(11-20) K2Ge2CS surface [P3m1, #156], 7.0 Å film
functional: PBEsol+D3(BJ)
computed Eg^dir: 0.332 eV

FeRu3 [P63/mmc], (0001) surface, 10.4 Å film
functional: DFT-PBEsol
remark: doubtful
N(E) within ~0.2 eV of EF: 1.310 states/eV per atom

Sr2SnRuO6 [I4/m]
functional: DFT-PBE
remark: not the ground state
E_f: -1.96 eV atom⁻¹

(100) Al2NP surface [P-4m2, #115], 5.3 Å film
functional: DFT-PBE
surface energy γ: 1.15 J m⁻²

HfSnO4 [Cmmm], (010) surface, 6.9 Å film
functional: DFT-PBE
avg. NN distance rNN: 2.009 Å
vertical distance between the film's topmost and bottommost nuclei: 6.477 Å
shortest interatomic contact: 1.943 Å

rock-salt InN [Fm-3m], (001) surface, 13.9 Å film
functional: DFT-PBE
remark: doubtful: it includes the strain energy of another functional's geometry
surface energy γ: 0.67 J m⁻²

NbTa, thin (010)-oriented layer, about 14 Å thick ({110} on the underlying cubic axes), with Hf for the outermost Nb
functional: SCAN
N(E) within ~0.2 eV of EF: 1.369 states/eV per atom

(11-20) Al4PAs2Sb surface [R3m, #160], 6.1 Å film
functional: DFT-r2SCAN
IP: 5.34 eV